{"compound": "restructured a-Ta₂O₅ with OH groups after adsorption of 3.1 HF molecules per nm²", "system": "cell area 1.27 nm²", "method": "r2SCAN+rVV10", "remark": "from a provisional projection; one patch of a glass that a learned potential made", "mean ICOHP of the intact Ta–O back bonds before modification, for surface Ta bonded to 1 F of the added atoms [eV]": -6.33, "back-bond strength as mean ICOHP after modification, intact Ta–O bonds of surface Ta bonded to 1 added F [eV]": -5.99}
{"compound": "surface obtained from bare a-InGaZnO₄ by exchanging 6.0 O per nm² for 2 Br apiece", "system": "cell area 1.16 nm²", "method": "r2SCAN+rVV10", "remark": "a rebuilt layer, which a real surface needn't reach; from a provisional projection; one patch of a glass that a learned potential made", "mean ICOHP of the intact In–O back bonds before modification, for surface In bonded to 1 Br of the added atoms [eV]": -4.15, "back-bond strength as mean ICOHP after modification, intact In–O bonds of surface In bonded to 1 added Br [eV]": -4.26}
{"compound": "initially bare bixbyite In2O3(111), after adsorbing 5.1 HF per nm²", "system": "1.78 nm² cell", "method": "r2SCAN+rVV10", "remark": "a rebuilt layer, which a real surface needn't reach; from a provisional projection", "mean ICOHP of the intact In–O back bonds before modification, for surface In bonded to 1 F of the added atoms [eV]": -3.80, "back-bond strength as mean ICOHP after modification, intact In–O bonds of surface In bonded to 1 added F [eV]": -3.54}
{"compound": "hydroxylated anatase TiO2(001), with 4.7 terminal OH per nm², after replacing 4.7 OH per nm² by F", "system": "1.28 nm² cell", "method": "r2SCAN+rVV10", "remark": "from a provisional projection", "mean ICOHP of the intact Ti–O back bonds before modification, for surface Ti bonded to 1 F of the added atoms [eV]": -4.46, "back-bond strength as mean ICOHP after modification, intact Ti–O bonds of surface Ti bonded to 1 added F [eV]": -4.32}
{"compound": "SiO₂(0001) (α-quartz, initially bare, Si-O-Si terminated) after O → 2 F substitution at 2.8 sites/nm²", "system": "cell area 1.44 nm²", "method": "r2SCAN+rVV10", "remark": "a rebuilt layer, which a real surface needn't reach; from a provisional projection", "mean ICOHP of the intact Si–O back bonds before modification, for surface Si bonded to 1 F of the added atoms [eV]": -9.11, "back-bond strength as mean ICOHP after modification, intact Si–O bonds of surface Si bonded to 1 added F [eV]": -9.17}
{"compound": "amorphous HfO₂ with a starting OH coverage of 6.7 nm⁻² and an adsorbed HF loading of 1.7 nm⁻²", "system": "cell area 1.20 nm²", "method": "r2SCAN+rVV10", "remark": "a rebuilt layer, which a real surface needn't reach; from a provisional projection; one patch of a glass that a learned potential made", "mean ICOHP of the intact Hf–O back bonds before modification, for surface Hf bonded to 1 F of the added atoms [eV]": -4.81, "back-bond strength as mean ICOHP after modification, intact Hf–O bonds of surface Hf bonded to 1 added F [eV]": -4.39}
{"compound": "initially adsorbate-free β-Ga₂O₃(010) surface in a rearranged configuration, carrying adsorbed H at 2.9/nm²", "system": "cell area 1.37 nm²", "method": "r2SCAN+rVV10", "remark": "a rebuilt layer, which a real surface needn't reach; from a provisional projection", "mean ICOHP of the intact Ga–O back bonds before modification, for surface Ga bonded to 1 H of the added atoms [eV]": -4.03, "back-bond strength as mean ICOHP after modification, intact Ga–O bonds of surface Ga bonded to 1 added H [eV]": -5.17}
{"compound": "surface-hydroxylated bixbyite Y₂O₃(111) (3.1 × 10¹⁴ bridging OH/cm²) after HF uptake of 4.1 × 10¹⁴ cm⁻²", "system": "cell area 1.94 nm²", "method": "r2SCAN+rVV10", "remark": "from a provisional projection", "mean ICOHP of the intact Y–O back bonds before modification, for surface Y bonded to 1 F of the added atoms [eV]": -3.49, "back-bond strength as mean ICOHP after modification, intact Y–O bonds of surface Y bonded to 1 added F [eV]": -3.23}
{"compound": "a rearranged form of hydroxylated hexagonal La2O3(0001), with OH, after replacing 10.0 OH per nm² by Cl", "system": "1.20 nm² cell", "method": "r2SCAN+rVV10", "remark": "a rebuilt layer, which a real surface needn't reach; from a provisional projection", "avg. ICOHP(La–O) before modification (intact back bonds, lifted surface La bound to 4 added Cl) [eV]": -3.00, "mean ICOHP per surviving La–O back bond on the modified surface (lifted surface La bonded to 4 of the added Cl atoms) [eV]": -5.01}
{"compound": "fluorinated rutile-type SnO₂(110) bearing 4.7 terminal and 4.7 bridging F per nm², following O-to-F exchange of 0.8 O/nm² (2 F per O)", "system": "cell area 1.29 nm²", "method": "r2SCAN+rVV10", "remark": "a rebuilt layer, which a real surface needn't reach; from a provisional projection; sensitive to the slab's thickness", "mean ICOHP of the intact Sn–O back bonds before modification, for surface Sn bonded to 1 F of the added atoms [eV]": -4.37, "back-bond strength as mean ICOHP after modification, intact Sn–O bonds of surface Sn bonded to 1 added F [eV]": -4.54}
{"compound": "wurtzite ZnO(0001) hydroxylated with 5.6 bridging OH per nm², after adsorption of 5.5 HCl per nm²", "system": "cell area 1.08 nm²", "method": "r2SCAN+rVV10", "remark": "a rebuilt layer, which a real surface needn't reach; from a provisional projection; the polar slab has an unscreened field", "mean ICOHP of the intact Zn–O back bonds before modification, for surface Zn bonded to 1 Cl of the added atoms [eV]": -2.01, "back-bond strength as mean ICOHP after modification, intact Zn–O bonds of surface Zn bonded to 1 added Cl [eV]": -1.96}
{"compound": "initially clean monoclinic ZrO₂(1̄11) with 0.8 O atoms per nm² replaced by S", "system": "cell area 1.33 nm²", "method": "r2SCAN+rVV10", "remark": "from a provisional projection", "mean ICOHP of the intact Zr–O back bonds before modification, for surface Zr bonded to 1 S of the added atoms [eV]": -4.44, "back-bond strength as mean ICOHP after modification, intact Zr–O bonds of surface Zr bonded to 1 added S [eV]": -4.51}
{"compound": "hydroxylated α-Al₂O₃(0001) (15.3 μ-OH nm⁻²) after Cl-for-OH substitution at 10.2 nm⁻²", "system": "cell area 1.37 nm²", "method": "r2SCAN+rVV10", "remark": "a rebuilt layer, which a real surface needn't reach; from a provisional projection", "mean ICOHP of the intact Al–O back bonds before modification, for surface Al bonded to 1 Cl of the added atoms [eV]": -4.85, "back-bond strength as mean ICOHP after modification, intact Al–O bonds of surface Al bonded to 1 added Cl [eV]": -5.16}
{"compound": "originally bare (010) face of alpha-MoO₃ with 1.5 oxygen atoms removed per square nanometer and 2 F put in place of each", "system": "cell area 1.29 nm²", "method": "r2SCAN+rVV10", "remark": "from a provisional projection; the slab may be too thin", "mean ICOHP of the intact Mo–O back bonds before modification, for surface Mo bonded to 1 F of the added atoms [eV]": -5.91, "back-bond strength as mean ICOHP after modification, intact Mo–O bonds of surface Mo bonded to 1 added F [eV]": -5.74}
{"compound": "initially bare MgO(100), after replacing 2.8 O per nm² by 2 Br each", "system": "1.41 nm² cell", "method": "r2SCAN+rVV10", "remark": "a rebuilt layer, which a real surface needn't reach; from a provisional projection", "mean ICOHP of the intact Mg–O back bonds before modification, for surface Mg bonded to 1 Br of the added atoms [eV]": -1.37, "back-bond strength as mean ICOHP after modification, intact Mg–O bonds of surface Mg bonded to 1 added Br [eV]": -1.38}
{"compound": "NiO(100), bare before modification, with each of 0.7 O per nm² replaced by 2 Cl", "system": "cell area 1.38 nm²", "method": "r2SCAN+rVV10", "remark": "from a provisional projection", "mean ICOHP of the intact Ni–O back bonds before modification, for surface Ni bonded to 1 Cl of the added atoms [eV]": -1.76, "back-bond strength as mean ICOHP after modification, intact Ni–O bonds of surface Ni bonded to 1 added Cl [eV]": -1.76}